| Crystal | Space group | Case | Method | Remark | Electron affinity [eV] |
|---|---|---|---|---|---|
| UB2O6 | - | Zn substituting for B in a sheet, 1 in 6 | HISS | doubtful | 7.73 |
| ordered GeSb2S0.5Te3.5 | Pm | two-dimensional structure, 1 layer | r2SCAN+rVV10 | doubtful | 4.98 |